DFT results

Q: What does DFT (PBEsol) give for Li2VNbO6 in R-3, no. 148?
A: The CBM effective mass is 0.56 m_e.

Task: estimate the rev-vdW-DF2 result for In5Al2N7 in C2 (+0.8% biaxial strain in the (001) plane).
Answer: CBM effective mass 0.08 m_e